DFT results

formula	symmetry	case	functional	nearest-neighbour Ag–S distance, charge state +2 [Å]	displacement of Ag from the lattice site in charge state +2 [Å]	nearest-neighbour Ag–S distance, charge state 0 [Å]	displacement of Ag from the lattice site in charge state 0 [Å]	nearest-neighbour Ag–S distance, charge state -1 [Å]	displacement of Ag from the lattice site in charge state -1 [Å]
stibnite Sb2S3	Pnma	Ag on Sb's site, on the 4c site with 6 S neighbours at a mean 2.84 Å	r²SCAN+rVV10	2.41	0.89	2.60	0.94	2.48	0.76